Calculations on one CO molecule in amorphous TiSi2O6 network (at one cell's bottleneck, in a ring of 1 Ti, 7 Si and 8 O atoms, centred 1.7 Å from the nearest atom of the undisturbed glass, closest contact O to O 2.58 Å, at the transition state) with r²SCAN+rVV10 (remark: a learned potential made the glass) yield an ω_harm of the guest (highest mode, fixed host) of 2150 cm-1, an ω_harm of the guest (2nd highest mode, fixed host) of 280 cm-1, a 3rd highest guest harmonic frequency in the frozen-host approximation of 250 cm-1, a 4th highest harmonic frequency of the guest (host atoms fixed) of 220 cm-1 and a 5th highest harmonic frequency of the guest (host atoms fixed) of 210 cm-1.